Calculated properties

At the ωB97M-V//PBE0-D3(BJ) level, the gas-phase reaction ZnCl2(OH2) → ZnCl2 + H2O (remark: not checked against measurements) shows a reaction enthalpy for bond cleavage at 298 K of 54.4 kJ/mol, a Gibbs free energy of reaction at 298 K and 1 bar of 23 kJ/mol, a Gibbs free energy of reaction at 500 K and 1 bar of 2 kJ/mol and a Gibbs free energy of reaction at 700 K and 1 bar of -19 kJ/mol.
According to ωB97M(2)//PBE0-D3(BJ), the gas-phase reaction NH2I → NHI + H (remark: not checked against measurements) has a reaction enthalpy for bond cleavage at 298 K of 399.1 kJ/mol.